Simulation summary

rhombohedral YAlCO (R-3m, #166), uniaxial [11-20] strain of -0.8%
functional: vdW-DF-C09
harmonic average of the effective mass of holes over crystal directions: 0.416 m_e

cubic Nb4Co4SiGe3 (P-43m, #215)
functional: DFT (r2SCAN)
remark: doubtful
harmonic average of the effective mass of holes over crystal directions: 0.564 m_e